Simulation summary

[r2SCAN+D3(BJ)] SnGeSe2S2 in P2/m (remark: doubtful: it includes the strain energy of another functional's geometry): mixing energy relative to SnGeSe4 and SnGeS4 in the P2/m structure = -2.192 meV per atom
[SevenNet-l3i5 (machine-learned potential)] Zr3Cu3PdSi2 in P-62m: C44 = 76.93 GPa, Γ-point frequency of the computational cell's topmost phonon branch = 299.6 cm^-1, mixing energy relative to Zr3Cu4Si2 and Zr3Pd4Si2 in the P31m structure = -3.382 meV per atom
[PBEsol] Ti2CN in No. 166, (11-20) surface, 6.0 Å thick: mean nearest-neighbour (NN) spacing = 1.998 angstrom, separation of the film's two opposite outermost atomic planes = 4.546 angstrom, separation of the closest pair of atoms = 1.966 angstrom
[PBE+D3(BJ)] Cd5S3SeTe in R3m, (11-20) surface, 8.5 Å film (remark: doubtful: it includes the strain energy of another functional's geometry): surface energy per unit area = 0.43 J m-2